We ran r2SCAN on the (101) surface of tetragonal Cu3PSe4 in No. 121 (half a plane of Cu termination above Se and Cu) and found that its Δz of surface Cu (positive away from the slab center) is -1.14 Å.
We ran r²SCAN+U on monoclinic La2MnVO6 in No. 14 and found that its d_NN(V–O) is 1.92 Å, its d_NN(Mn–O) is 2.12 Å and its d_NN(La–O) is 2.39 Å.
We ran r2SCAN on the (001) surface of orthorhombic Cu3SnF8 in No. 21 (half a plane of CuF2 termination above Cu) and found that its atom-projected moment m of the Cu atoms closest to the surface is 0.37 Bohr magnetons.
When electron self-trapping in orthorhombic MgCd2ZnO4 in No. 74 is calculated with r2SCAN (remark: no self-trapped carrier was found), the polaron binding energy is 0.00 eV.
We ran HSE06 on the (001) surface of monoclinic MgP4 in No. 14 (P termination above 2 P, from the bulk band edges) and found that its electron affinity (EA) is 4.4 eV.
When tetragonal La10Se19 in No. 86 is calculated with r²SCAN+rVV10 with HSE06 band edges, the p-type doping limit above the VBM is 0.11 eV and the n-type pinning energy below the conduction band minimum is -0.19 eV.
When a complex of a substitutional antimony impurity and a substitutional antimony impurity in Ge-I is calculated with r2SCAN, the E(+2/0) - E_VBM is 0.47 eV.
We ran HSE06 on the (100) surface of cubic Dy2CdS4 in No. 227 (half a plane of Cd termination above Dy2S4, from the bulk band edges) (remark: 4f levels left out) and found that its electron affinity (EA) is 4.4 eV.